Simulation summary

1. MgZn4S3Te2 in Imm2: TASK orientationally averaged effective hole mass (harmonic average) 0.636 mₑ
2. Zr2S in P-3m1: optB88-vdW density of states N(E) averaged over approximately EF ± 0.4 eV 0.540 states/eV per atom